When GaIn₂AlO₆ (R3, No. 146) (under biaxial strain of -1.5% in the (0001) plane) is calculated with PBE+D3(BJ), the strain-induced change in total energy is 6.499 meV/atom and the avg. in-plane stress (+ = tension) is -6.049 GPa.
We ran CHGNet 0.3.0 (machine-learned potential) on Ni4GeSi3 (P21) (-4.5% biaxial strain in the (001) plane, other dimensions held) and found that its strain-induced change in total energy is 53.47 meV/atom and its avg. in-plane stress (+ = tension) is -17.75 GPa.
We ran SevenNet-0 (machine-learned potential) on YScTa2O8 (P2) (+0.5% biaxial strain in the (001) plane) and found that its strain-induced change in total energy is 0.464 meV/atom and its avg. in-plane stress (+ = tension) is 1.178 GPa.
We ran SevenNet-0+D3(BJ) (machine-learned potential) on RbGa3 (I-4m2) (+2.4% biaxial strain in the (100) plane, other dimensions held) and found that its strain-induced change in total energy is 6.328 meV/atom and its avg. in-plane stress (+ = tension) is 1.585 GPa.
When Ga₄PAs₂Sb (Amm2, No. 38) (uniaxially strained by +1% along [010]) is calculated with PBE, the strain-induced change in total energy is 0.678 meV/atom and the applied uniaxial stress (σ > 0 for tension) is 0.965 GPa.
When V₂HfO₆ (C222, No. 21) (under biaxial strain of -3% in the (100) plane) is calculated with SevenNet-l3i5 (machine-learned potential), the strain-induced change in total energy is 6.398 meV/atom and the avg. in-plane stress (+ = tension) is -1.606 GPa.
We ran PBE on a 2D form of PtZrS₄ (uniaxial ΔL/L_0 = -1% along the in-plane direction orthogonal to a shortest lattice vector) and found that its strain-induced change in total energy is 0.658 meV/atom and its uniaxial stress (tension positive) is -0.495 N/m.
When Zn₃Be₂S₄Se (R3m, No. 160) (uniaxially strained by +1.6% along [11-20]) is calculated with PET-MAD-S 1.6 (machine-learned potential), the strain-induced change in total energy is 1.515 meV/atom and the applied uniaxial stress (σ > 0 for tension) is 1.668 GPa.
When perovskite-type RbNbO3 (Amm2) (-3% biaxial strain in the (001) plane) is calculated with PET-OMat-S (machine-learned potential), the strain-induced change in total energy is 21.52 meV/atom and the avg. in-plane stress (+ = tension) is -8.089 GPa.
We ran PBE on KLaTi2O6 (Amm2) (+1% uniaxial strain along [001]) and found that its strain-induced change in total energy is 0.477 meV/atom and its applied uniaxial stress (σ > 0 for tension) is 1.518 GPa.
When InSc₂YN₄ (I-4m2, No. 119) (under biaxial strain of +2% in the (001) plane) is calculated with MACE-MPA-0+D3(BJ) (machine-learned potential), the strain-induced change in total energy is 11.40 meV/atom and the avg. in-plane stress (+ = tension) is 7.101 GPa.
When GeSiN₂O (Cc, No. 9) (under biaxial strain of +1.5% in the (100) plane) is calculated with PBE, the strain-induced change in total energy is 4.089 meV/atom and the avg. in-plane stress (+ = tension) is 3.552 GPa.